DFT results

When EtOH adsorbed on Mo(110), with half a layer of O in threefold hollows (2×1) (coverage 0.89 per nm², intact) is calculated with vdW-DF2, the min. d(O–Mo), adsorbate O to surface Mo is 2.51 Å.